DFT results

## a-InGaZnO₄ model prepared by cooling at 270 K/ps, Zn atom (bonded to 4 O; 2.54 Å from the defect) at interstitial H (charge -1; as H on metal; nearest metals Ga at 1.5 Å, Zn at 2.5 Å, In at 2.6 Å, Zn at 2.9 Å and In at 3.3 Å)
HSE06 on r2SCAN geometries results
remark: such values missed their lab check; a learned potential made the glass; usually not the lowest form at this charge
quadrupole coupling C_Q of ⁶⁷Zn: 21.1 MHz